Relaxed structures from a DFT study of Ca on Al's site next to Ti on Al's site in AlN (P63mc)

They can include metastable forms and reference structures, such as a clean host or a free molecule. Learned potentials proposed many of the starting structures, and made any amorphous part.

A periodic cell (Al148CaN150Ti, charge +1, net moment 1 μB), relaxed in r2SCAN:
300
Lattice="15.5355 0 0 -7.7677 13.4541 0 0 0 14.9367" pbc="T T T"
Al 0.014 1.805 0.015
Al 3.11 1.797 0.002
Al 6.207 1.797 0
Al 9.291 1.826 0.012
Al 12.448 1.826 0.019
Al -1.553 4.494 0.006
Al 1.555 4.484 0.007
Al 4.659 4.483 0
Al 7.76 4.491 0.007
Al 10.872 4.495 0.005
Al -3.112 7.176 0.003
Al -0.009 7.168 0.004
Al 3.102 7.161 0.006
Al 6.214 7.164 0.007
Al 9.319 7.176 0.004
Al 1.539 9.825 0.011
Al 4.659 9.816 0.048
Al -4.665 9.863 0.004
Al -1.564 9.86 0.004
Al 7.763 9.859 0.013
Al -6.203 12.562 0.014
Al -3.116 12.559 0.007
Al -0.043 12.563 0.01
Al 6.257 12.581 0.071
N 0 1.797 1.909
N 3.106 1.794 1.9
N 6.213 1.794 1.899
N 9.317 1.799 1.904
N 12.43 1.794 1.912
N -1.555 4.486 1.903
N 1.553 4.483 1.903
N 4.659 4.483 1.899
N 7.764 4.485 1.904
N 10.873 4.486 1.903
N -3.11 7.176 1.901
N -0.004 7.174 1.902
N 3.103 7.171 1.905
N 6.213 7.172 1.905
N 9.319 7.176 1.902
N 4.658 9.843 1.937
N -4.664 9.867 1.901
N -1.557 9.865 1.902
N 1.551 9.864 1.908
N 7.763 9.87 1.911
N -6.213 12.558 1.908
N -3.111 12.558 1.903
N -0.008 12.557 1.903
N 3.088 12.568 1.934
N 6.236 12.571 1.948
Al 1.557 0.9 2.497
Al 4.659 0.898 2.493
Al 7.76 0.9 2.498
Al 10.868 0.93 2.519
Al 13.989 0.909 2.523
Al 0 3.594 2.496
Al 3.107 3.588 2.492
Al 6.211 3.588 2.493
Al 9.317 3.597 2.497
Al 12.428 3.599 2.498
Al -1.557 6.28 2.494
Al 1.549 6.276 2.493
Al 4.659 6.274 2.493
Al 7.767 6.278 2.494
Al 10.873 6.282 2.493
Al -3.111 8.968 2.493
Al -0.01 8.963 2.496
Al 3.1 8.957 2.513
Al 6.218 8.957 2.512
Al 9.322 8.968 2.494
Al 1.52 11.646 2.517
Al 4.679 11.646 2.491
Al -4.659 11.658 2.496
Al -1.564 11.657 2.496
Al 7.781 11.658 2.52
N 1.555 0.899 4.391
N 4.661 0.897 4.39
N 7.766 0.897 4.392
N 10.872 0.897 4.404
N 13.981 0.901 4.414
N -0.002 3.591 4.391
N 3.107 3.588 4.39
N 6.213 3.587 4.39
N 9.321 3.588 4.392
N 12.426 3.591 4.392
N -1.556 6.28 4.391
N 1.55 6.279 4.39
N 4.659 6.276 4.389
N 7.768 6.278 4.391
N 10.874 6.279 4.391
N -3.109 8.969 4.39
N -0.004 8.969 4.39
N 3.103 8.968 4.406
N 6.214 8.967 4.406
N 9.323 8.968 4.389
N -4.659 11.659 4.391
N -1.554 11.66 4.391
N 1.552 11.661 4.402
N 4.659 11.661 4.394
N 7.77 11.66 4.413
Al 0.008 1.801 4.982
Al 3.11 1.797 4.981
Al 6.212 1.796 4.983
Al 9.314 1.798 4.988
Al 12.425 1.804 4.988
Al -1.554 4.488 4.982
Al 1.555 4.486 4.98
Al 4.66 4.484 4.981
Al 7.765 4.485 4.981
Al 10.872 4.488 4.983
Al -3.109 7.176 4.982
Al -0.003 7.174 4.981
Al 3.106 7.168 4.982
Al 6.213 7.168 4.982
Al 9.321 7.175 4.981
Al -4.66 9.865 4.981
Al -1.557 9.865 4.982
Al 1.546 9.861 4.987
Al 4.659 9.867 4.991
Al 7.773 9.859 4.983
Al -6.206 12.561 4.982
Al -3.107 12.559 4.981
Al -0.007 12.56 4.987
Al 3.109 12.554 4.994
Al 6.211 12.556 4.994
N 0.009 1.802 6.875
N 3.111 1.796 6.88
N 6.215 1.794 6.881
N 9.317 1.795 6.882
N 12.423 1.803 6.878
N -1.555 4.487 6.88
N 1.555 4.486 6.877
N 4.661 4.484 6.88
N 7.766 4.483 6.877
N 10.873 4.487 6.88
N -3.109 7.176 6.88
N -0.002 7.175 6.879
N 3.106 7.169 6.875
N 6.213 7.168 6.876
N 9.321 7.175 6.879
N -4.661 9.866 6.879
N -1.556 9.866 6.88
N 1.545 9.865 6.877
N 4.659 9.872 6.899
N 7.774 9.86 6.874
N -6.204 12.563 6.876
N -3.105 12.559 6.878
N -0.003 12.559 6.881
N 3.112 12.554 6.901
N 6.21 12.556 6.908
Al 13.984 0.92 7.441
Al 7.788 11.651 7.441
Al 1.56 0.901 7.465
Al 4.662 0.898 7.469
Al 7.765 0.898 7.473
Al 10.872 0.906 7.468
Al 0.002 3.597 7.464
Al 3.108 3.59 7.468
Al 6.214 3.588 7.469
Al 9.319 3.591 7.468
Al 12.426 3.597 7.47
Al -1.555 6.281 7.469
Al 1.551 6.278 7.467
Al 4.659 6.276 7.47
Al 7.768 6.276 7.467
Al 10.874 6.28 7.469
Al -3.108 8.969 7.469
Al -0.006 8.967 7.471
Al 3.095 8.96 7.455
Al 6.223 8.96 7.456
Al 9.326 8.965 7.47
Al -4.653 11.659 7.464
Al -1.556 11.659 7.468
Al 1.544 11.655 7.468
Al 4.656 11.657 7.507
N 13.99 0.937 9.334
N 3.083 8.952 9.341
N 6.235 8.952 9.344
N 7.804 11.649 9.335
N 1.557 0.9 9.367
N 4.662 0.897 9.369
N 7.767 0.897 9.373
N 10.873 0.917 9.361
N 0.001 3.6 9.363
N 3.107 3.589 9.368
N 6.214 3.587 9.369
N 9.32 3.594 9.365
N 12.427 3.596 9.371
N -1.557 6.28 9.368
N 1.546 6.276 9.363
N 4.659 6.278 9.37
N 7.773 6.273 9.363
N 10.874 6.28 9.369
N -3.109 8.968 9.369
N -0.008 8.966 9.37
N 9.325 8.967 9.371
N -4.65 11.657 9.363
N -1.558 11.656 9.365
N 1.536 11.651 9.359
N 4.672 11.662 9.468
Al 6.283 12.599 9.837
Al 0.014 1.815 9.942
Al 12.429 1.804 9.943
Al 4.657 9.787 9.929
Al 7.769 9.86 9.944
Al -6.191 12.56 9.94
Al 3.113 1.798 9.956
Al 6.212 1.796 9.959
Al 9.312 1.807 9.956
Al -1.553 4.491 9.955
Al 1.555 4.488 9.954
Al 4.661 4.483 9.958
Al 7.766 4.485 9.957
Al 10.871 4.49 9.956
Al -3.11 7.176 9.956
Al -0.003 7.173 9.956
Al 3.099 7.163 9.958
Al 6.22 7.161 9.956
Al 9.32 7.172 9.956
Al -4.659 9.865 9.955
Al -1.558 9.865 9.957
Al 1.548 9.858 9.95
Al -3.104 12.558 9.954
Al -0.014 12.556 9.957
Al 3.053 12.587 9.962
N 6.582 12.778 11.725
N 0.039 1.841 11.848
N 4.651 9.567 11.772
N -6.157 12.57 11.846
N 2.9 12.675 11.821
N 3.116 1.799 11.857
N 6.209 1.796 11.859
N 9.291 1.84 11.858
N 12.431 1.795 11.857
N -1.556 4.488 11.859
N 1.555 4.481 11.855
N 4.661 4.476 11.858
N 7.765 4.483 11.857
N 10.872 4.49 11.859
N 3.078 7.12 11.857
N 6.238 7.12 11.855
N -3.112 7.175 11.857
N -0.009 7.17 11.859
N 9.32 7.174 11.859
N -4.665 9.865 11.86
N -1.563 9.862 11.86
N 1.548 9.857 11.858
N 7.754 9.872 11.858
N -3.109 12.56 11.855
N -0.054 12.558 11.859
Ca 4.782 11.662 12.296
Al 1.573 0.91 12.446
Al 4.663 0.898 12.446
Al 7.758 0.9 12.439
Al 10.83 0.945 12.412
Al 3.11 3.589 12.446
Al 6.214 3.588 12.446
Al 12.422 3.605 12.445
Al -1.562 6.283 12.447
Al 4.657 6.266 12.442
Al 10.874 6.283 12.448
Al 3.082 8.905 12.444
Al 6.224 8.892 12.446
Al -3.112 8.964 12.448
Al -0.011 8.962 12.444
Al 9.322 8.961 12.447
Al -1.575 11.653 12.45
Al 1.495 11.661 12.41
Al 14.024 1.016 12.468
Al 0.007 3.622 12.454
Al 9.311 3.61 12.45
Al 1.535 6.263 12.453
Al 7.779 6.259 12.452
Al 7.891 11.642 12.468
Al -4.63 11.652 12.452
N 1.552 0.897 14.347
N 4.659 0.895 14.348
N 7.768 0.895 14.348
N 10.876 0.95 14.345
N 3.104 3.587 14.348
N 6.214 3.588 14.348
N 12.429 3.598 14.348
N -1.561 6.279 14.347
N 4.658 6.277 14.347
N 10.872 6.282 14.348
N -3.115 8.968 14.348
N -0.013 8.96 14.348
N 9.314 8.972 14.348
N 1.508 11.63 14.344
N -4.664 11.658 14.35
N 13.984 0.902 14.355
N -0.003 3.591 14.352
N 9.317 3.602 14.352
N 1.544 6.274 14.353
N 7.769 6.278 14.352
N 3.1 8.96 14.354
N 6.213 8.963 14.351
N -1.571 11.654 14.352
N 7.769 11.663 14.351
N 4.678 11.658 14.571
Ti 3.092 12.562 14.932

A periodic cell (Al148CaN150Ti), relaxed in r2SCAN:
300
Lattice="15.5355 0 0 -7.7677 13.4541 0 0 0 14.9367" pbc="T T T"
Al -0.001 1.795 0.001
Al 3.104 1.794 0.001
Al 6.212 1.789 0
Al 9.32 1.792 -0.001
Al 12.428 1.791 0.001
Al -1.553 4.484 0
Al 1.551 4.483 0.001
Al 4.656 4.483 0
Al 7.76 4.474 0.029
Al 10.881 4.474 0.019
Al -3.094 7.177 0.019
Al 0.001 7.177 0
Al 3.101 7.177 0
Al 6.201 7.176 0.029
Al -4.654 9.879 0.019
Al -1.554 9.867 -0.001
Al 1.551 9.868 0.002
Al 4.657 9.868 -0.001
Al 7.761 9.879 0.019
Al -6.215 12.56 0
Al -3.106 12.559 0
Al -0.001 12.556 0.002
Al 3.105 12.557 0.001
Al 6.211 12.56 0.001
N -0.001 1.794 1.9
N 3.104 1.794 1.9
N 6.212 1.79 1.9
N 9.319 1.788 1.898
N 12.427 1.791 1.9
N -1.553 4.483 1.898
N 1.551 4.484 1.9
N 4.655 4.482 1.899
N 7.764 4.478 1.931
N 10.876 4.476 1.916
N -3.1 7.179 1.915
N 0.001 7.177 1.899
N 3.102 7.177 1.9
N 6.206 7.177 1.931
N 9.318 7.175 1.896
N -4.655 9.873 1.915
N -1.55 9.869 1.897
N 1.552 9.868 1.9
N 4.654 9.869 1.898
N 7.759 9.873 1.916
N -6.216 12.56 1.898
N -3.106 12.559 1.899
N -0.001 12.557 1.9
N 3.104 12.556 1.9
N 6.21 12.559 1.9
Al 1.551 0.898 2.49
Al 4.657 0.895 2.487
Al 7.766 0.894 2.488
Al 10.875 0.894 2.487
Al 13.981 0.897 2.489
Al -0.002 3.587 2.49
Al 3.101 3.585 2.489
Al 6.202 3.579 2.487
Al 9.326 3.576 2.487
Al 12.434 3.583 2.49
Al -1.549 6.276 2.489
Al 1.549 6.278 2.487
Al 4.646 6.274 2.487
Al 7.774 6.283 2.49
Al 10.874 6.281 2.478
Al -3.101 8.974 2.489
Al -0.001 8.97 2.488
Al 3.103 8.971 2.488
Al 6.205 8.981 2.487
Al 9.322 8.969 2.478
Al -4.661 11.667 2.489
Al -1.554 11.66 2.488
Al 1.552 11.66 2.49
Al 4.657 11.663 2.487
Al 7.766 11.669 2.49
N 1.551 0.898 4.39
N 4.655 0.896 4.386
N 7.765 0.895 4.388
N 10.875 0.894 4.387
N 13.981 0.898 4.387
N -0.001 3.586 4.39
N 3.101 3.585 4.39
N 6.198 3.578 4.384
N 9.324 3.573 4.381
N 12.435 3.583 4.385
N -1.547 6.273 4.383
N 1.549 6.276 4.386
N 4.643 6.271 4.384
N 7.768 6.28 4.433
N 10.876 6.278 4.39
N -3.1 8.974 4.38
N -0.001 8.97 4.388
N 3.103 8.97 4.388
N 6.202 8.981 4.381
N 9.321 8.972 4.39
N -4.663 11.67 4.383
N -1.554 11.661 4.388
N 1.552 11.66 4.389
N 4.657 11.663 4.387
N 7.766 11.67 4.385
Al 7.764 4.45 4.925
Al 6.182 7.191 4.925
Al -0.003 1.793 4.979
Al 3.103 1.791 4.979
Al 6.208 1.782 4.975
Al 9.322 1.782 4.978
Al 12.429 1.791 4.977
Al -1.553 4.484 4.98
Al 1.548 4.484 4.979
Al 4.65 4.48 4.977
Al 10.88 4.475 4.96
Al -3.093 7.181 4.961
Al -0.002 7.176 4.977
Al 3.093 7.178 4.975
Al 9.343 7.189 4.978
Al -4.65 9.877 4.961
Al -1.552 9.868 4.981
Al 1.549 9.867 4.979
Al 4.65 9.874 4.978
Al 7.76 9.877 4.96
Al -6.215 12.559 4.98
Al -3.108 12.557 4.977
Al -0.002 12.554 4.979
Al 3.105 12.557 4.978
Al 6.211 12.56 4.977
N 7.758 4.399 6.833
N 10.875 4.458 6.847
N -3.075 7.188 6.845
N 6.134 7.212 6.833
N -4.634 9.889 6.845
N 7.744 9.882 6.847
N -0.003 1.793 6.879
N 3.105 1.792 6.879
N 6.207 1.774 6.873
N 9.322 1.776 6.878
N 12.427 1.786 6.874
N -1.555 4.485 6.88
N 1.55 4.485 6.879
N 4.655 4.483 6.88
N 0.003 7.18 6.873
N 3.085 7.18 6.873
N 9.362 7.2 6.928
N -1.549 9.87 6.879
N 1.55 9.868 6.878
N 4.645 9.878 6.878
N -6.216 12.558 6.88
N -3.103 12.559 6.873
N -0.001 12.554 6.878
N 3.102 12.555 6.878
N 6.206 12.561 6.874
Ti 7.709 6.246 7.37
Al 1.549 0.897 7.472
Al 4.653 0.887 7.471
Al 7.765 0.888 7.47
Al 10.879 0.889 7.471
Al 13.98 0.897 7.47
Al 6.179 3.546 7.477
Al -0.003 3.586 7.472
Al 3.094 3.581 7.472
Al 9.348 3.558 7.467
Al 12.435 3.576 7.472
Al 10.96 6.243 7.459
Al -1.542 6.281 7.473
Al 1.54 6.279 7.471
Al 4.606 6.271 7.477
Al -3.106 8.971 7.464
Al -0.002 8.97 7.47
Al 3.097 8.973 7.47
Al 6.201 9.01 7.467
Al 9.332 9.063 7.459
Al -4.654 11.67 7.473
Al -1.555 11.66 7.47
Al 1.551 11.66 7.469
Al 4.655 11.669 7.471
Al 7.76 11.673 7.472
N 7.487 6.118 9.201
N 11.124 6.136 9.278
N 9.321 9.258 9.278
N 1.551 0.904 9.369
N 4.657 0.898 9.369
N 7.767 0.894 9.371
N 10.872 0.892 9.371
N 13.981 0.897 9.368
N 6.176 3.537 9.367
N 12.459 3.536 9.368
N 0.004 3.583 9.369
N 3.097 3.583 9.369
N 9.32 3.59 9.365
N -1.494 6.276 9.369
N 1.552 6.277 9.369
N 4.596 6.273 9.367
N -3.109 8.969 9.369
N 0.003 8.973 9.371
N 3.103 8.972 9.371
N 6.215 8.969 9.365
N -4.634 11.715 9.369
N -1.55 11.663 9.371
N 1.553 11.661 9.369
N 4.654 11.662 9.371
N 7.737 11.714 9.368
Ca 9.313 7.172 9.934
Al -0.003 1.793 9.959
Al 3.103 1.791 9.96
Al 6.204 1.767 9.969
Al 9.322 1.789 9.962
Al 12.435 1.774 9.966
Al 7.721 4.415 9.951
Al -1.549 4.482 9.954
Al 1.548 4.484 9.96
Al 4.643 4.476 9.961
Al 10.927 4.452 9.956
Al -3.053 7.155 9.955
Al 0.017 7.181 9.966
Al 3.078 7.181 9.969
Al 6.13 7.171 9.951
Al -4.652 9.925 9.955
Al -1.556 9.866 9.959
Al 1.55 9.871 9.961
Al 4.656 9.871 9.962
Al 7.765 9.93 9.956
Al -6.215 12.564 9.954
Al -3.095 12.571 9.966
Al 0.002 12.554 9.961
Al 3.101 12.555 9.962
Al 6.2 12.574 9.966
N 7.762 4.492 11.85
N 6.217 7.169 11.849
N -0.002 1.794 11.86
N 3.107 1.794 11.86
N 6.214 1.791 11.866
N 9.319 1.798 11.862
N 12.427 1.788 11.866
N -1.554 4.484 11.859
N 1.553 4.486 11.86
N 4.659 4.485 11.861
N 10.878 4.483 11.865
N -3.104 7.173 11.866
N 0.005 7.179 11.866
N 3.104 7.178 11.866
N -4.662 9.872 11.866
N -1.555 9.867 11.861
N 1.553 9.868 11.86
N 4.662 9.864 11.862
N 7.767 9.871 11.865
N -6.216 12.559 11.859
N -3.103 12.562 11.866
N 0.001 12.558 11.86
N 3.104 12.557 11.861
N 6.208 12.56 11.866
N 9.318 7.175 12.163
Al 1.551 0.897 12.447
Al -0.002 3.587 12.447
Al 3.103 3.586 12.449
Al -3.113 8.967 12.449
Al 4.658 0.897 12.455
Al 7.768 0.896 12.451
Al 10.873 0.897 12.451
Al 13.981 0.898 12.454
Al 6.211 3.586 12.453
Al 9.323 3.596 12.45
Al 12.43 3.585 12.451
Al -1.551 6.279 12.451
Al 1.551 6.278 12.455
Al 4.657 6.278 12.453
Al 7.756 6.273 12.52
Al 10.889 6.273 12.51
Al -0.002 8.971 12.45
Al 3.105 8.972 12.451
Al 6.221 8.968 12.45
Al 9.322 8.986 12.51
Al -4.66 11.664 12.451
Al -1.554 11.659 12.45
Al 1.552 11.66 12.451
Al 4.659 11.66 12.451
Al 7.765 11.664 12.451
N 1.552 0.899 14.347
N 7.767 0.896 14.35
N 10.873 0.896 14.349
N 0 3.587 14.347
N 3.105 3.588 14.348
N 0 8.971 14.349
N 3.105 8.971 14.35
N -1.553 11.661 14.349
N 1.552 11.66 14.349
N 4.658 11.66 14.349
N 4.658 0.899 14.352
N 13.982 0.898 14.351
N 6.212 3.584 14.354
N 9.317 3.591 14.357
N 12.431 3.582 14.352
N -1.547 6.278 14.352
N 1.553 6.277 14.352
N 4.655 6.28 14.354
N 7.73 6.258 14.411
N 10.907 6.26 14.406
N -3.108 8.97 14.355
N 6.214 8.965 14.357
N 9.32 9.008 14.406
N -4.659 11.668 14.352
N 7.763 11.667 14.352
Al 9.321 7.177 14.892

A periodic cell (Al148CaN150Ti, charge -1, net moment 1 μB), relaxed in r2SCAN:
300
Lattice="15.5355 0 0 -7.7677 13.4541 0 0 0 14.9367" pbc="T T T"
Al 3.106 1.8 0.002
Al -1.539 4.507 0.005
Al 1.557 4.484 0.003
Al 4.655 4.484 0.003
Al 7.751 4.507 0.005
Al -3.107 7.177 -0.001
Al -0.008 7.155 0.007
Al 3.106 7.178 0.001
Al 6.221 7.155 0.007
Al 9.32 7.177 -0.001
Al -4.662 9.869 0
Al -6.192 12.563 0.007
Al -3.131 12.563 0.007
N 0.025 1.799 1.9
N 3.106 1.799 1.902
N 6.187 1.799 1.9
N 9.208 1.878 1.861
N 12.54 1.878 1.861
N -1.533 4.514 1.905
N 1.558 4.487 1.903
N 4.655 4.487 1.903
N 7.746 4.514 1.905
N 10.874 4.491 1.901
N -3.107 7.18 1.903
N 0.001 7.172 1.908
N 3.106 7.175 1.903
N 6.212 7.172 1.908
N 9.319 7.18 1.903
N 1.538 9.846 1.904
N 4.674 9.846 1.904
N -4.662 9.869 1.903
N -1.557 9.867 1.902
N 7.769 9.867 1.902
N -6.207 12.562 1.909
N -3.116 12.562 1.909
N -0.009 12.559 1.906
N 6.222 12.559 1.906
N 3.106 12.462 2.184
Ti 10.874 0.891 2.438
Al 1.561 0.899 2.494
Al 4.651 0.899 2.494
Al 7.742 0.907 2.488
Al 14.006 0.907 2.488
Al 0.004 3.591 2.489
Al 3.106 3.589 2.492
Al 6.209 3.591 2.489
Al 9.297 3.621 2.495
Al 12.451 3.621 2.495
Al -1.551 6.29 2.498
Al 1.554 6.28 2.492
Al 4.658 6.28 2.492
Al 7.763 6.29 2.498
Al 10.874 6.283 2.488
Al -3.109 8.972 2.489
Al -0.008 8.961 2.494
Al 3.106 8.974 2.488
Al 6.221 8.961 2.494
Al 9.322 8.972 2.489
Al -4.662 11.66 2.496
Al -1.562 11.662 2.492
Al 7.774 11.662 2.492
Al 1.512 11.621 2.551
Al 4.701 11.621 2.551
N 1.556 0.898 4.394
N 4.656 0.898 4.394
N 7.76 0.895 4.394
N 13.988 0.895 4.394
N 0.001 3.589 4.391
N 3.106 3.588 4.392
N 6.212 3.589 4.391
N 9.317 3.593 4.396
N 12.431 3.593 4.396
N -1.556 6.28 4.397
N 1.552 6.277 4.392
N 4.66 6.277 4.392
N 7.769 6.28 4.397
N 10.874 6.28 4.39
N -3.11 8.969 4.39
N -0.008 8.961 4.396
N 3.106 8.969 4.398
N 6.22 8.961 4.396
N 9.323 8.969 4.39
N 1.516 11.632 4.444
N 4.697 11.632 4.444
N -4.661 11.658 4.395
N -1.563 11.659 4.395
N 7.775 11.659 4.395
N 10.874 0.904 4.502
Al 0.002 1.795 4.98
Al 3.106 1.796 4.983
Al 6.211 1.795 4.98
Al 9.315 1.793 4.993
Al 12.433 1.793 4.993
Al -1.553 4.486 4.982
Al 1.553 4.485 4.98
Al 4.659 4.485 4.98
Al 7.765 4.486 4.982
Al 10.874 4.484 4.98
Al -3.11 7.176 4.981
Al -0.002 7.171 4.983
Al 3.106 7.174 4.979
Al 6.215 7.171 4.983
Al 9.322 7.176 4.981
Al -4.662 9.866 4.981
Al -1.557 9.865 4.98
Al 1.545 9.851 5.002
Al 4.668 9.851 5.002
Al 7.769 9.865 4.98
Al 3.106 12.541 4.954
Al -6.212 12.558 4.981
Al -3.111 12.558 4.981
Al -0.012 12.557 4.999
Al 6.224 12.557 4.999
N 0.005 1.796 6.878
N 3.106 1.796 6.881
N 6.208 1.796 6.878
N 9.31 1.801 6.896
N 12.438 1.801 6.896
N -1.552 4.487 6.881
N 1.554 4.484 6.879
N 4.659 4.484 6.879
N 7.764 4.487 6.881
N 10.874 4.487 6.88
N -3.109 7.177 6.88
N -0.001 7.172 6.881
N 3.106 7.169 6.877
N 6.214 7.172 6.881
N 9.321 7.177 6.88
N -4.662 9.866 6.88
N -1.558 9.865 6.879
N 1.55 9.855 6.897
N 4.663 9.855 6.897
N 7.77 9.865 6.879
N 3.106 12.543 6.879
N -6.212 12.558 6.88
N -3.111 12.558 6.88
N -0.007 12.559 6.896
N 6.22 12.559 6.896
Al 1.554 0.897 7.469
Al 4.659 0.897 7.469
Al 7.761 0.901 7.472
Al 10.874 0.887 7.453
Al 13.986 0.901 7.472
Al 0 3.588 7.469
Al 3.106 3.588 7.47
Al 6.212 3.588 7.469
Al 9.319 3.591 7.471
Al 12.429 3.591 7.471
Al -1.555 6.279 7.469
Al 1.553 6.277 7.47
Al 4.659 6.277 7.47
Al 7.768 6.279 7.469
Al 10.874 6.279 7.47
Al -3.109 8.969 7.471
Al -0.007 8.965 7.472
Al 3.106 8.96 7.472
Al 6.219 8.965 7.472
Al 9.321 8.969 7.471
Al -4.662 11.66 7.47
Al -1.559 11.658 7.47
Al 1.557 11.66 7.472
Al 4.655 11.66 7.472
Al 7.772 11.658 7.47
N 1.554 0.898 9.367
N 4.658 0.898 9.367
N 7.759 0.902 9.363
N 10.874 0.891 9.37
N 13.989 0.902 9.363
N 0.002 3.589 9.366
N 3.106 3.589 9.369
N 6.211 3.589 9.366
N 9.32 3.595 9.366
N 12.428 3.595 9.366
N -1.556 6.28 9.366
N 1.553 6.277 9.368
N 4.66 6.277 9.368
N 7.768 6.28 9.366
N 10.874 6.282 9.368
N -3.11 8.969 9.37
N -0.009 8.965 9.364
N 3.106 8.959 9.36
N 6.222 8.965 9.364
N 9.322 8.969 9.37
N -4.662 11.659 9.367
N -1.563 11.656 9.363
N 1.556 11.661 9.379
N 4.657 11.661 9.379
N 7.775 11.656 9.363
Al 9.317 1.796 9.947
Al 12.431 1.796 9.947
Al 1.552 9.856 9.945
Al 4.66 9.856 9.945
Al -0.01 12.56 9.943
Al 6.222 12.56 9.943
Al 0.002 1.796 9.959
Al 3.106 1.794 9.959
Al 6.211 1.796 9.959
Al -1.553 4.487 9.955
Al 1.553 4.485 9.96
Al 4.66 4.485 9.96
Al 7.765 4.487 9.955
Al 10.874 4.487 9.957
Al -3.108 7.176 9.96
Al -0.002 7.174 9.958
Al 3.106 7.173 9.962
Al 6.214 7.174 9.958
Al 9.32 7.176 9.96
Al -4.662 9.867 9.961
Al -1.556 9.866 9.962
Al 7.768 9.866 9.962
Al -6.213 12.557 9.958
Al -3.11 12.557 9.958
Al 3.106 12.559 9.998
N 9.303 1.809 11.836
N 12.445 1.809 11.836
N -1.546 4.491 11.849
N 7.758 4.491 11.849
N 1.549 9.836 11.826
N 4.663 9.836 11.826
N -0.03 12.568 11.823
N 6.242 12.568 11.823
N 0.007 1.8 11.856
N 3.106 1.797 11.856
N 6.205 1.8 11.856
N 1.554 4.485 11.858
N 4.658 4.485 11.858
N 10.874 4.491 11.853
N -3.108 7.177 11.858
N -0.001 7.169 11.852
N 3.106 7.169 11.86
N 6.214 7.169 11.852
N 9.32 7.177 11.858
N -4.662 9.868 11.859
N -1.556 9.867 11.86
N 7.768 9.867 11.86
N -6.208 12.56 11.853
N -3.115 12.56 11.853
N 3.106 12.559 11.932
Al 1.555 0.898 12.447
Al 4.658 0.898 12.447
Al 7.763 0.895 12.435
Al 13.985 0.895 12.435
Al 0 3.59 12.448
Al 3.106 3.589 12.447
Al 6.213 3.59 12.448
Al 9.314 3.601 12.442
Al 12.434 3.601 12.442
Al -1.553 6.28 12.448
Al 1.552 6.279 12.449
Al 4.661 6.279 12.449
Al 7.766 6.28 12.448
Al 3.106 8.971 12.442
Al 1.494 11.627 12.427
Al 4.719 11.627 12.427
Al -4.662 11.663 12.45
Al 10.874 0.958 12.456
Al 10.874 6.281 12.451
Al -3.108 8.97 12.452
Al -0.003 8.961 12.451
Al 6.216 8.961 12.451
Al 9.321 8.97 12.452
Al -1.563 11.663 12.452
Al 7.775 11.663 12.452
N 1.277 11.501 14.247
N 4.935 11.501 14.247
N 1.561 0.901 14.347
N 4.652 0.901 14.347
N 7.754 0.893 14.334
N 13.994 0.893 14.334
N 10.874 1.193 14.302
N 0.005 3.591 14.35
N 3.106 3.589 14.347
N 6.207 3.592 14.35
N 9.289 3.658 14.332
N 12.459 3.658 14.332
N -1.555 6.283 14.345
N 7.768 6.283 14.345
N 10.874 6.29 14.349
N -0.039 8.912 14.346
N 6.252 8.912 14.346
N -3.116 8.967 14.349
N 3.106 8.972 14.349
N 9.328 8.967 14.349
N -4.662 11.66 14.348
N -1.623 11.658 14.349
N 7.835 11.658 14.349
N 1.554 6.274 14.351
N 4.658 6.274 14.351
Al 0.004 1.794 14.935
Al 6.208 1.794 14.935
Al 9.284 1.869 14.909
Al 12.464 1.869 14.909
Al 10.874 4.492 14.927
Al 1.498 9.825 14.927
Al 4.714 9.825 14.927
Al -1.561 9.864 14.931
Al 7.773 9.864 14.931
Al -0.059 12.535 14.926
Ca 3.106 12.521 14.862
Al 6.272 12.535 14.926
